Simulation summary

formula & case & functional & remark & result \\
\hline
AbA AbA-stacked WSe$_2$ bilayer at 0° twist & under +4% biaxial strain, stacking listed bottom to top, anions in uppercase & optB86b-vdW & not checked against measurements; sensitive to the choice of valence shells & total energy relative to the AbA BcB configuration 83.67 meV per unit cell; interlayer distance between facing atomic planes 3.798 angstrom \\
AbA AbA-stacked MoS$_2$ bilayer at 0° twist & under +4% biaxial strain, stacking listed bottom to top, anions in uppercase & LDA & not checked against measurements & total energy relative to the AbA BcB configuration 83.43 meV per unit cell; interlayer distance between facing atomic planes 3.641 angstrom \\
parallel bilayer of WS2 on MoS2 midway between AbA BcB and AbA CaC stacking & stacking order: bottom → top, anions: uppercase, in-plane lattices: strained to match & r2SCAN+rVV10 & not checked against measurements & total energy relative to the AbA BcB configuration 13.68 meV per unit cell; interlayer distance between facing atomic planes 3.228 angstrom; ΔV (top vacuum − bottom vacuum) 27.7 mV \\
bilayer of WSSe (S-W-Se from the bottom) on MoSSe (S-Mo-Se from the bottom) in AbA AbA stacking & stacking order: bottom → top, anions: uppercase, in-plane lattices: strained to match & rev-vdW-DF2 & not checked against measurements; sensitive to the choice of valence shells & total energy relative to the AbA BcB configuration 74.54 meV per unit cell; interlayer distance between facing atomic planes 3.713 angstrom \\
a parallel bilayer of MoSe2 on WSe2 midway between AbA BcB and AbA CaC stacking & sites lettered from the bottom, anions in capitals, strained to a common lattice & optB86b-vdW & not checked against measurements; sensitive to the choice of valence shells & total energy relative to the AbA BcB configuration 16.83 meV per unit cell; interlayer distance between facing atomic planes 3.303 angstrom \\
bilayer of MoSSe (S-Mo-Se from the bottom) in AbA AbA stacking & stacking written from the bottom layer up, anion sites capitalized & LDA & not checked against measurements & total energy relative to the AbA BcB configuration 77.64 meV per unit cell; interlayer distance between facing atomic planes 3.714 angstrom; ΔV (top vacuum − bottom vacuum) 1368.0 mV \\
AbA AbA-stacked WS$_2$ bilayer at 0° twist & under +2% biaxial strain, stacking listed bottom to top, anions in uppercase & rev-vdW-DF2 & not checked against measurements; sensitive to the choice of valence shells & total energy relative to the AbA BcB configuration 73.41 meV per unit cell; interlayer distance between facing atomic planes 3.649 angstrom \\
a bilayer of MoSSe (S-Mo-Se from the bottom) on MoSe2 with its upper layer shifted 1/6 of the cell's long diagonal from AbA AbA stacking & sites lettered from the bottom, anions in capitals, strained to a common lattice, AbA BcB is at 1/3 & r2SCAN+rVV10 & not checked against measurements & total energy relative to the AbA BcB configuration 48.89 meV per unit cell; interlayer distance between facing atomic planes 3.518 angstrom; ΔV (top vacuum − bottom vacuum) 652.0 mV \\